Relaxed structures from a DFT study of interstitial H in amorphous In-Ga-Zn oxide (In:Ga:Zn = 4:2:3)

They can include metastable forms and reference structures, such as a clean host or a free molecule. Learned potentials proposed many of the starting structures, and made any amorphous part.

A periodic cell (Ga16HIn32O96Zn24, charge -1), relaxed in r2SCAN:
169
Lattice="12.9333 0 0 0 12.9333 0 0 0 12.9333" pbc="T T T"
In 5.154 7.731 0.018
O 10.569 9.817 0.005
Zn 3.557 1.932 0.173
Zn 2.864 4.755 0.242
O 2.008 0.714 0.549
Zn 9.947 1.348 0.549
H 10.76 2.955 0.455
Ga 11.351 8.212 0.505
O 5.248 0.945 0.579
O 0.216 8.658 0.675
Zn 8.847 10.652 0.66
Ga 6.964 1.579 0.82
O 1.335 5.752 0.787
In 11.662 11.526 0.974
O 6.979 3.35 1.108
O 9.712 12.394 1.216
O 8.823 5.673 1.314
Zn 5.424 4.428 1.424
Zn 1.809 7.533 1.408
O 6.537 8.303 1.421
In 3.467 10.247 1.409
O 0.22 2.636 1.542
O 3.696 3.458 1.52
O 3.655 8.137 1.626
O 11.692 4.984 1.827
Ga 11.421 3.093 2.032
O 10.566 7.756 2.1
Zn 1.051 0.954 2.244
Zn 7.506 6.882 2.258
O 5.228 10.925 2.329
Zn 5.286 12.87 2.25
O 7.197 0.657 2.436
O 9.579 2.467 2.365
Ga 10.307 5.997 2.432
O 12.559 12.683 2.417
Zn 0.525 5.324 2.54
O 8.22 10.52 2.469
Ga 6.614 9.56 2.746
O 11.344 10.275 2.747
In 8.101 3.944 2.779
Zn 0.188 9.115 2.832
O 6.485 5.362 2.859
O 1.959 10.167 2.861
Ga 8.451 12.344 2.935
O 0.894 7.217 3.17
In 3.147 3.39 3.525
Zn 4.072 7.987 3.672
O 7.947 8.141 3.694
In 9.822 9.066 3.657
O 1.955 1.679 3.783
O 11.66 2.747 3.874
O 1.367 4.409 4.008
O 9.562 5.278 3.961
O 3.787 6.016 3.953
O 9.857 12.805 4.047
O 4.794 0.293 4.13
O 5.087 3.248 4.132
In 12.002 11.79 4.214
O 5.596 9.221 4.329
Zn 6.216 1.662 4.492
In 9.876 1.941 4.463
Zn 0.421 2.725 4.636
O 7.906 2.833 4.607
In 5.5 5.139 4.735
O 7.425 11.995 4.672
O 12.816 9.738 4.756
In 1.917 6.358 4.914
O 10.86 7.564 4.92
In 1.906 10.2 5.001
In 5.504 11.328 5.006
In 2.865 0.438 5.237
O 1 12.252 5.17
O 2.936 8.314 5.271
Zn 6.947 8.082 5.39
Ga 10.281 5.925 5.571
O 9.468 9.867 5.577
O 3.523 11.36 5.645
O 6.611 6.271 5.924
Ga 12.163 8.466 5.879
In 9.178 11.874 5.921
O 3.329 2.247 6.15
O 11.282 12.276 6.137
O 0.551 7.269 6.238
O 11.569 4.862 6.34
O 6.319 1.765 6.514
O 0.14 1.985 6.48
O 9.765 2.094 6.592
Zn 7.951 2.928 6.63
O 2.067 4.933 6.669
Zn 1.706 2.992 7.108
O 9.367 6.559 7.123
In 0.126 12.79 7.076
Zn 2.764 8.316 7.239
O 7.202 8.834 7.165
Ga 4.774 2.538 7.262
O 4.843 4.416 7.326
In 9.413 8.728 7.342
O 1.595 9.97 7.275
O 5.575 11.435 7.29
In 11.488 3.046 7.495
O 11.522 9.096 7.468
O 2.219 0.142 7.596
In 0.213 5.785 7.61
Zn 6.527 0.173 7.695
Zn 6.544 5.548 7.684
O 8.367 12.499 7.691
In 3.267 11.248 7.82
Ga 3.299 5.075 8.138
Ga 5.936 9.771 8.065
O 7.649 4.031 8.159
Zn 9.562 0.894 8.291
O 4.123 9.343 8.308
O 2.378 6.826 8.384
O 0.235 3.932 8.579
O 4.958 1.231 8.668
Ga 10.021 5.797 8.72
O 2.755 3.1 8.787
In 0.118 9.698 8.787
O 10.233 3.989 8.939
O 11.683 6.577 8.865
O 12.685 11.742 8.859
O 11.228 1.469 9.088
O 6.021 6.482 9.243
O 8.992 9.064 9.337
In 2.799 1.081 9.387
O 8.209 1.565 9.702
Ga 7.932 3.427 9.871
O 6.214 9.608 9.892
O 3.118 11.627 9.942
In 7.428 7.801 10.012
O 3.371 5.273 10.06
O 9.026 6.401 10.146
O 1.64 8.936 10.224
In 1.441 4.123 10.301
Ga 2.395 7.085 10.263
In 11.999 12.844 10.463
Zn 12.084 7.216 10.584
O 11.942 9.191 10.579
O 9.925 12.11 10.599
O 1.02 0.927 10.665
In 5.656 1.383 10.678
In 10.841 2.97 10.7
O 6.203 3.419 10.689
In 3.674 9.725 10.668
In 10.003 10.025 10.832
O 6.684 12.451 10.813
In 5.335 5.382 10.887
O 0.877 6.207 10.885
Ga 8.437 0.178 10.959
O 3.863 7.714 11.241
O 3.74 1.015 11.277
O 9.017 3.833 11.354
Ga 6.478 10.689 11.387
O 12.531 3.853 11.526
In 2.106 12.376 11.819
O 6.932 6.787 11.87
Zn 0.615 9.677 11.899
O 8.127 10.183 11.931
O 11.415 1.289 11.977
O 2.256 3.3 12.041
In 8.897 5.768 12.144
O 12.848 11.598 12.121
O 11.103 6.726 12.314
O 5.085 9.979 12.345
O 8.247 1.139 12.514
In 0.501 2.118 12.5
O 2.456 10.451 12.531
Zn 12.679 5.451 12.642
O 4.661 5.573 12.908

A periodic cell (Ga16HIn32O96Zn24, charge -1), relaxed in HSE06:
169
Lattice="12.9333 0 0 0 12.9333 0 0 0 12.9333" pbc="T T T"
O 10.572 9.813 0.002
Zn 3.549 1.924 0.173
Zn 2.868 4.754 0.224
O 1.999 0.718 0.542
Zn 9.949 1.339 0.536
H 10.763 2.947 0.458
Ga 11.347 8.213 0.513
O 5.248 0.955 0.58
O 0.209 8.668 0.686
Zn 8.862 10.678 0.655
Ga 6.968 1.564 0.815
O 1.337 5.742 0.788
In 11.668 11.503 0.993
O 6.987 3.33 1.123
O 9.75 12.394 1.22
O 8.824 5.678 1.297
Zn 5.44 4.427 1.386
Zn 1.802 7.525 1.399
O 6.504 8.291 1.425
In 3.435 10.242 1.423
O 0.2 2.602 1.534
O 3.705 3.469 1.51
O 3.643 8.148 1.598
O 11.69 4.971 1.855
Ga 11.417 3.089 2.042
O 10.564 7.747 2.102
Zn 1.043 0.942 2.242
Zn 7.507 6.889 2.25
O 5.207 10.92 2.265
Zn 5.303 12.858 2.252
O 7.206 0.625 2.411
O 9.577 2.485 2.378
Ga 10.301 5.989 2.422
O 8.199 10.524 2.448
O 12.607 12.61 2.435
Zn 0.523 5.338 2.547
Ga 6.592 9.578 2.717
In 8.103 3.939 2.781
O 6.495 5.351 2.843
O 11.335 10.257 2.773
Zn 0.201 9.11 2.856
O 1.98 10.149 2.901
Ga 8.44 12.327 2.956
O 0.91 7.215 3.176
In 3.128 3.38 3.49
Zn 4.046 8.026 3.669
O 7.945 8.149 3.687
In 9.822 9.047 3.667
O 1.965 1.671 3.783
O 11.659 2.707 3.874
O 3.78 6.062 3.944
O 1.382 4.409 4.005
O 9.553 5.292 3.959
O 4.805 0.283 4.14
O 9.841 12.809 4.055
O 5.034 3.277 4.169
In 12.018 11.768 4.227
O 5.59 9.257 4.308
Zn 6.173 1.698 4.526
In 9.865 1.936 4.458
Zn 0.419 2.723 4.635
O 7.893 2.829 4.6
In 5.484 5.174 4.684
O 7.429 11.957 4.677
O 12.835 9.739 4.776
In 1.927 6.363 4.921
O 10.872 7.566 4.922
In 1.915 10.207 5.034
In 5.511 11.334 5.038
In 2.868 0.435 5.24
O 1.014 12.252 5.192
O 2.932 8.325 5.293
Zn 6.936 8.09 5.378
Ga 10.286 5.93 5.567
O 9.496 9.861 5.585
O 3.53 11.372 5.669
O 6.543 6.286 5.922
Ga 12.172 8.462 5.884
In 9.192 11.859 5.913
O 11.295 12.275 6.122
O 3.327 2.205 6.194
O 0.545 7.248 6.227
O 11.563 4.861 6.334
O 6.316 1.774 6.536
O 0.145 1.991 6.488
O 9.777 2.111 6.578
Zn 7.958 2.926 6.632
O 2.071 4.938 6.678
Zn 1.712 2.995 7.123
O 9.38 6.568 7.121
O 7.216 8.858 7.139
In 0.124 12.801 7.076
Ga 4.769 2.528 7.289
Zn 2.787 8.33 7.263
In 9.425 8.729 7.346
O 1.604 9.972 7.302
O 5.587 11.436 7.292
O 4.829 4.393 7.387
In 11.495 3.053 7.491
O 11.536 9.088 7.471
O 2.201 0.128 7.635
In 0.201 5.78 7.596
Zn 6.541 0.17 7.696
Zn 6.52 5.528 7.675
O 8.387 12.511 7.661
In 3.263 11.255 7.843
Ga 5.953 9.775 8.062
O 7.66 4.035 8.162
Ga 3.286 5.075 8.152
Zn 9.575 0.906 8.277
O 4.141 9.371 8.33
O 2.395 6.831 8.389
O 0.236 3.948 8.574
O 4.947 1.223 8.683
Ga 10.027 5.798 8.717
O 2.728 3.093 8.819
In 0.11 9.722 8.791
O 10.254 3.995 8.93
O 11.689 6.572 8.858
O 12.663 11.756 8.851
O 11.241 1.479 9.079
O 6.048 6.468 9.254
O 9.026 9.037 9.341
In 2.781 1.084 9.399
O 8.224 1.563 9.692
Ga 7.921 3.413 9.868
O 6.297 9.598 9.861
In 7.451 7.784 10.01
O 3.1 11.619 9.959
O 3.369 5.274 10.067
O 9.05 6.4 10.156
O 1.621 8.941 10.232
In 1.429 4.13 10.3
Ga 2.388 7.087 10.26
In 11.995 12.852 10.461
Zn 12.072 7.231 10.573
O 11.932 9.207 10.57
O 9.926 12.114 10.584
O 1.015 0.917 10.678
In 5.635 1.373 10.676
In 10.844 2.975 10.682
O 6.199 3.401 10.69
In 3.635 9.732 10.692
In 10.001 10.038 10.828
O 6.68 12.46 10.797
Ga 8.435 0.178 10.946
In 5.336 5.371 10.87
O 0.875 6.207 10.879
O 3.839 7.725 11.244
O 3.731 1.011 11.273
O 9.02 3.836 11.331
Ga 6.49 10.685 11.348
O 12.526 3.85 11.517
In 2.092 12.383 11.826
O 11.414 1.306 11.949
O 6.942 6.787 11.862
Zn 0.594 9.689 11.905
O 8.141 10.235 11.921
O 2.236 3.301 12.034
In 8.889 5.756 12.136
O 12.836 11.605 12.133
O 11.12 6.732 12.32
O 5.099 9.96 12.281
O 8.245 1.119 12.509
In 0.49 2.123 12.493
O 2.458 10.474 12.549
Zn 12.692 5.458 12.62
O 4.671 5.575 12.88
In 5.15 7.741 12.928
